[r2SCAN+U] ThNiO₃ [Pnma, No. 62]: largest altermagnetic band splitting = 0.16 eV, average AM spin splitting = 0.023 eV, altermagnetic (AM) stabilisation energy ΔE = min(E_non-AM) − min(E_AM) = 9.4 meV per magnetic atom
[r²SCAN] RhTaGe [Pnma, No. 62]: computed bandgap = 0.0 eV
[HSE] Al₂SrSe₄ [Cccm, No. 66]: computed bandgap = 4.0 eV
[r2SCAN+rVV10] SrCd2As2 [P-3m1]: ΔH_f = -0.8 eV atom⁻¹
[r2SCAN+U] MoNpBa₂O₆ [I4/m, No. 87]: net magnetic moment μ = 0.0 μB per atom
[GW (G0W0 from r2SCAN)] Hf₃Lu₄O₁₂ [P1̄, No. 2]: computed bandgap = 6.7 eV
[diffusion Monte Carlo on cohesion (with LDA's fixed nodes, against r2SCAN)] ZrYF₇ [P2₁, No. 4]: diffusion Monte Carlo correction to the cohesive energy = 0.12 eV atom⁻¹
[r²SCAN] Sc₂CaO [R3̄m, No. 166]: net magnetic moment μ = 0.0 μB per atom
[diffusion Monte Carlo on cohesion (with LDA's fixed nodes)] BeBaSiO₄ [Cm, No. 8]: cohesive energy E_coh from diffusion quantum Monte Carlo = 6.233 eV atom⁻¹
[r2SCAN+rVV10] NaC₂H₃N₄·2H₂O [P1̄, No. 2]: bulk modulus K = 24 GPa
[r²SCAN] Cs2CrSe3 [Cmcm]: ferromagnetic stabilization energy at fixed geometry = 7.3 meV per magnetic atom, shift in FM stabilisation energy relative to antiparallel order for each 1% of volume expansion = -0.14 meV per magnetic atom, ratio of local moment magnitudes in the ferromagnetic state to those in the antiferromagnetic state = 1.00, excess volume ΔV/V of the FM configuration over the antiparallel configuration = -0.05 %
[r2SCAN+rVV10] Cd₂OTe [I4̄2d, No. 122]: net magnetic moment μ = 0.0 μB per atom
[r²SCAN] Fe3ZnB2 [C2/m] (remark: the magnetic order is undecided): net magnetic moment μ = 0.0 μB per atom
[r²SCAN] Mn4FeAl5 [P4/mmm]: maximum local magnetic moment = 3.16 μ_B, μ_0M = 0.00 T, spin polarization ratio at the Fermi energy (absolute value) = 0.00 %, FM stabilisation energy against the most favourable competing order = -39 meV per magnetic atom
[r²SCAN] Gd2CdSe4 [Fd-3m], (100) surface: surface energy γ = 0.6 J/m^2
[r²SCAN] dilithium tungstate(IV): crystallographic density D_x = 6.04 g/cm3, energy relative to the most stable decomposition products = 7 meV per atom, cohesive energy E_c = 5.63 eV atom⁻¹